Simulation summary

| Formula | Symmetry | Functional | Remark | Maximum zone-center phonon frequency (no LO-TO splitting) [cm-1] |
|---|---|---|---|---|
| O$_{11}$V$_{6}$ | #2 | r2SCAN+U | without LO-TO splitting | 757 |
| BaCdO2 | Pnma | r2SCANh | without LO-TO splitting | 497 |